Computed values

formula  symmetry  method  remark  energy relative to the composition-weighted average of TaGaOCl4 and TaGaOBr4 in their C2 forms [meV/atom]
Ta2Ga2O2BrCl7  P1  SG4  doubtful: it includes the strain energy of another functional's geometry  -0.853